DFT results

Formula, Space group, Case, Functional, Result, observed
Ti4N4SO, Cm, -, PBE, a-axis lattice constant 5.965 angstrom; b lattice parameter 10.66 angstrom; c 5.392 angstrom, -
rocksalt BaO (001) surface, "Fm-3m, #225", 11.2 Å thick, HSE06@PBE, electron affinity (EA) 0.93 eV, "BaO (Fm-3m): electron affinity 1 eV (single crystal, approximate value, optical)"
Sn3Ge3N8, "R-3m, #166", "neutral Sn vacancy, 28-atom supercell, referenced to the pure elements", MACE-MPA-0+D3(BJ) (machine-learned potential), energy of formation 5.96 eV, -
zinc-blende GaAs, F-43m, "(110) surface, 16.3 Å film", HSE06@PBE, ionization potential (IP) 5.24 eV, "ionisation energy 5.4 eV (single crystal, (110) face, cleaved surface, photoelectric yield spectra)"